DFT results

According to DFT-r2SCAN, glassy Fe-Co-Zr-Si (16 at.% Co, 12 at.% Zr and 6 at.% Si, balance Fe) (remark: a learned potential made the glass) has a mass density ρ_m of 7.483 g/cm^3, an average number of nearest neighbors per atom of 12.5, an average bond length of 2.652 Å and an energy of formation of -0.00696 eV/atom.
According to DFT-r2SCAN, indium germanium tungsten oxide glass (Ge/(In+Ge+W) = 0.25, W/(In+Ge+W) = 0.19) (remark: a learned potential made the glass) has a static relative permittivity of 12.7.